{"formula": "h-boron nitride", "case": "B–B defect pair (BN–BN), at the measured lattice, charge +1, spin 1/2, about Cs symmetry, nucleus: B with 3 N at 1.40 to 1.43 Å, 3.83 Å from the atom with the most spin", "xc": "DFT-HSE06", "remark": "in a test radical the isotropic part was over 25% off the all-electron value", "isotropic ¹¹B hyperfine coupling constant [MHz]": -3.66, "¹¹B anisotropic hyperfine constant b (A∥ = a + 2b) [MHz]": 0.63}